Hf10Sb4SnV (C2, no. 5) / DFT (PBEsol) / D(E) averaged from about 0.4 eV below to about 0.4 eV above E_F: 0.804 states/eV per atom
Ba2MgSn6 (P-3m1, no. 164), (10-10)-oriented surface, 6.0 Å film / MVS (remark: doubtful) / D(E) averaged from about 0.2 eV below to about 0.2 eV above E_F: 0.365 states/eV per atom
ordered In0.5Al0.5As0.5Sb0.5 (Pmn2_1, no. 31), (110)-oriented surface, 7.5 Å film / DFT (PBEsol) / surface formation energy: 0.49 J m⁻²
1T'-TaTe2 (C2/m), Ti substituting for Ta (site 1 of 2), 1 in 9 / HSE06+D3(BJ) / D(E) averaged from about 0.4 eV below to about 0.4 eV above E_F: 0.324 states/eV per atom
Bi2LiO6Ru (P2_1/c, no. 14), neutral antisite bismuth on the lithium sublattice (BiLi), 40-atom cell / hybrid DFT (HSE06) (remark: not the ground state) / computed largest spacing between adjacent energy levels near the Fermi level: 0.820 eV / computed occupied-unoccupied gap: 0.820 eV / total spin magnetic moment of the cell: 10 Bohr magnetons / highest spin moment of any atom: 2.045 Bohr magnetons
CoNiSi (Pnma, no. 62), cobalt-site molybdenum (MoCo), 12.5% Mo / hybrid DFT (HSE06) / D(E) averaged from about 0.4 eV below to about 0.4 eV above E_F: 0.476 states/eV per atom
molybdenum ditelluride (P6_3mc, no. 186), atomically thin sheet, 3 layers / rVV10 (remark: doubtful) / ionization potential (IP): 4.86 eV [measured: MoTe2 (P63/mmc): ionisation energy = 4.9 eV ((0001) face, photoemission)]
Ge7SiC4 (P3m1) / DFT (PBEsol) / D(E) averaged from about 0.4 eV below to about 0.4 eV above E_F: 0.236 states/eV per atom
Hf2WTiC4 (R3m), Se substituting for C (next to 3 Hf and 3 W), 1 in 16 / DFT (PBEsol) / D(E) averaged from about 0.4 eV below to about 0.4 eV above E_F: 0.228 states/eV per atom
Hf5In3 (P4/mmm, no. 123), (110)-oriented surface, 10.9 Å film / BEEF-vdW / computed E_g: 0.00 eV
Hf5NbRu4 (P4/mmm, no. 123), (110)-oriented surface, 9.1 Å film / DFT (PBEsol) / work function φ: 4.35 eV
Co8NbTi3 (Cm, no. 8), titanium-site zirconium (ZrTi) (next to 12 Co and 4 Ti), 1 in 9 / hybrid DFT (HSE06) / D(E) averaged from about 0.4 eV below to about 0.4 eV above E_F: 0.901 states/eV per atom
Ru5Sc4Zr (P4/mmm, no. 123), (110)-oriented surface, 6.8 Å film / v2-sregTM / work function φ: 4.39 eV
cobalt aluminide (P3m1, no. 156), (11-20)-oriented surface, 6.7 Å film / hybrid DFT (HSE06) (remark: doubtful: it includes the strain energy of another functional's geometry) / surface formation energy: 1.57 J m⁻²
Co2IrPdSi2 (P4mm, no. 99) / SevenNet-l3i5 (machine-learned potential) / G_Hill: 60.16 GPa / E_Hill: 166.3 GPa / elastic stiffness coefficient c11: 277.6 GPa / elastic stiffness coefficient c12: 212.0 GPa / elastic stiffness coefficient c13: 205.5 GPa / elastic stiffness coefficient c33: 332.5 GPa
Hg2InRbTe4 (I222, no. 23) / mTASK / m_e*: 0.36 m0
HfNZr2 (R-3m, no. 166), (11-20)-oriented surface, 4.8 Å film / DFT-LDA / work function φ: 2.87 eV
diamond cubic silicon (Fd-3m, no. 227), (311)-oriented surface, 9.8 Å film, hydrogen-capped / DFT (PBEsol) / surface energy γ relative to the bulk crystal and gas-phase H2: 0.383 J m⁻²
AuB24Si7 (P1, no. 1), far pair / hybrid DFT (HSE06) / computed largest spacing between adjacent energy levels near the Fermi level: 0.374 eV / computed occupied-unoccupied gap: 0.159 eV
B2 AlIr, aluminum-site lithium (LiAl), 1 in 16 / PET-OMat-S (machine-learned potential) / substitution energy E_sub: 0.01 eV
Ag2Se2SnTe (Cm, no. 8) / DFT (r2SCAN) / lattice parameter along the a axis: 7.613 Å / b-axis length: 12.89 Å / c: 7.283 Å
CoFe8 (I4/mmm, no. 139) / DFT (r2SCAN) / D(E) averaged from about 0.4 eV below to about 0.4 eV above E_F: 0.612 states/eV per atom / spin polarization near the Fermi level: -55.86 % / highest spin moment of any atom: 2.833 Bohr magnetons
ordered Hf0.75Zr0.25STe (Pm, no. 6) / mBEEF (remark: doubtful: it includes the strain energy of another functional's geometry) / ΔE_f: -1.29 eV atom⁻¹
ZnIn2S4, Hg substituting for In (4-fold site) in a sheet, 1 in 8 / hybrid DFT (HSE06) (remark: doubtful) / work function φ: 6.23 eV